Calculated properties

According to HSE06, vanadium (V, which isn't a vacancy) on Zr's site in monoclinic ZrO2 in P21/c (charge -2, spin 3/2, about C1 symmetry, nucleus: V with 6 O at 2.05 to 2.30 Å, part of the defect and with the most spin) (remark: transition-metal guests' couplings missed their lab check; the orbital term is left out, and may be large) has an A(⁵¹V) principal value (smallest in magnitude) of -135 MHz, an intermediate-magnitude principal value of the ⁵¹V hyperfine tensor of -147 MHz, a largest-magnitude principal value of the ⁵¹V hyperfine tensor of -154 MHz and an isotropic hyperfine coupling of vanadium-51 due to core polarisation of -226 MHz.

At the HSE06 level, substitutional vanadium on the silicon site in 3C-SiC in F-43m (3C polytype, charge -1, spin 1, about Td symmetry, nucleus: V with 4 C at 2.02 Å, part of the defect and with the most spin) (remark: transition-metal guests' couplings missed their lab check; the orbital term is left out, and may be large) shows an A(⁵¹V) principal value (smallest in magnitude) of -68.7 MHz, an intermediate-magnitude principal value of the ⁵¹V hyperfine tensor of -68.7 MHz, a largest-magnitude principal value of the ⁵¹V hyperfine tensor of -68.7 MHz and an isotropic hyperfine coupling of vanadium-51 due to core polarisation of -231 MHz.